First-principles data

Calculations on SrIrInGa (R3m) with r2SCAN meta-GGA yield a bare conduction-electron plasma energy Ep of 3.92 eV, a minimum Drude plasma frequency over polarization directions of 2.08 eV, a lowest plasmon frequency of 12.45 eV, a negative of the ratio of the real to the imaginary part of the permittivity at 633 nm of 0.52, a solar absorptance of an opaque sample of 41 % and a T_lum (film thickness 10 nm) of 36 %. Calculations on SmZrF7 (P2_1/c) with r2SCAN meta-GGA yield a formation energy from the elements of -4.22 eV/atom. With r2SCAN+rVV10, we obtain for C10H4Cl8N2Zn (P4_2nm) a Bader partial charge averaged over Zn sites of 1.19 e, a Bader partial charge averaged over C sites of 0.33 e, a Bader partial charge averaged over N sites of -1.36 e, a Bader partial charge averaged over H sites of 0.14 e and a Bader partial charge averaged over Cl sites of -0.29 e. Calculations on CaAg2Sn2 (C2/m) with r2SCAN meta-GGA yield a volume of 24.5 Å³/atom. Calculations on UCu2As2 (P-3m1) with r2SCAN meta-GGA yield a Fermi-level DOS projected onto U 6d orbitals (per eV per U atom) of 0.17, a Fermi-level DOS projected onto U 5f orbitals (per eV per U atom) of 1.21, a Fermi-level DOS projected onto Cu 3d orbitals (per eV per Cu atom) of 0.086, a Fermi-level DOS projected onto As 4s orbitals (per eV per As atom) of 0.008 and a Fermi-level DOS projected onto As 4p orbitals (per eV per As atom) of 0.14. Calculations on Ho3Tl5 (Cmcm) with r2SCAN meta-GGA yield a hyperbolic bandwidth of 0.00 eV and a mean ε2 over 800–2500 nm (interband only, no Drude term) of 46. With r2SCAN meta-GGA, we obtain for V2Mn3CoSi2 (R3m) a volume of 11.0 Å³/atom. With HSE06 hybrid DFT, we obtain for Tl2ZrCl5F (I4mm) a computed bandgap of 4.32 eV.